DFT results

Task: estimate the DFT (PBE) result for cubic ordered Mg0.75Cd0.25O in Pm-3m (ε_biax = -1.5% in the (111) plane).
Answer: energy relative to the unstrained structure 5.057 meV/atom and mean biaxial stress (tension positive) -4.856 GPa

Q: What does SevenNet-l3i5 (machine-learned potential) give for K2SbNbO6 in Pm (+1.5% shear strain between [100] and [010])?
A: The energy relative to the unstrained structure is 0.800 meV/atom and the τ is 1.292 GPa.

Q: What does GFN1-xTB (tight binding) give for SnSi2Ge3 in Imm2 (+2.4% biaxial strain in the (001) plane)?
A: The energy relative to the unstrained structure is 8.560 meV/atom and the mean biaxial stress (tension positive) is 2.279 GPa.

Q: What does MACE-MPA-0 (machine-learned potential) give for rhombohedral AgBiSe2 in R-3m (+3.6% uniaxial strain along [11-20], other dimensions held)?
A: The energy relative to the unstrained structure is 7.621 meV/atom and the σ (uniaxial, tension positive) is 2.594 GPa.